Calculated properties

Task: estimate the SOGGA result for orthorhombic CaO4VZn in Imma, No. 74 (remark: doubtful: the cell and its end members may not have kept one structure).
Answer: Ca2VO4–Zn2VO4 mixing energy (Fd-3m endmembers as reference) 10.10 meV per atom